Computed values

r2SCAN+rVV10 gives a surface O atom (bonded to 4 La; 0.7 Å below the adsorbate-free surface's top heavy atom) beside reacted SiHMe3 (split into C3H9Si (on O) and H (on La)) on bare (0001)-oriented slab of hexagonal La2O3 (surface coverage 0.83 nm⁻²) (remark: other products may be lower) a smallest bonded O–La distance of 2.29 Å and a maximum O–La bond length of 2.77 Å.
r2SCAN predicts that an O atom (neighbours In at 2.00 Å (which has 4 O), In at 2.12 Å (6 O), In at 2.16 Å (6 O); 2.0 Å from the defect) at an O vacancy (charge +2; the missing O was bonded to 3 In and 1 Zn; nearest metals In at 2.0 Å, Zn at 2.4 Å, In at 2.5 Å, In at 2.6 Å and Zn at 3.2 Å) in non-crystalline In-Zn oxide of metal composition In:Zn = 2:1 (remark: not checked against measurements; a learned potential made the glass; without the cell's charged background, about 0.2 eV higher per unit of positive charge; with the core hole its sign may differ) has an initial-state O 1s binding energy relative to the average for oxygen in the defect-free film of 0.11 eV and an O 1s binding energy shift in the initial-state approximation, relative to the same atom without the defect of 0.46 eV.
binary-encounter-Bethe (BEB) theory on G0W0 levels//ωB97X-D3(BJ) gives gaseous GaF(OH)2 (name: fluorodihydroxogallium) (remark: not checked against measurements) an electron ionization (EI) cross-section peak energy of 104 eV.
LDA gives cation–anion codoped Pca2₁ ZrO2 (V on 3.12% of cation sites, N on 1.56% of anion sites) (no applied stress, Zr31VO63N quasirandom supercell (one configuration), homogeneous reversal via polar-spacer layer interchange) (remark: not checked against measurements) a ferroelectric switching barrier of 35.0 meV per formula unit, a total energy change on polarization reversal with the dopant configuration frozen of 8.0 meV per formula unit and a half the switched polarization along c of 53.8 μC/cm².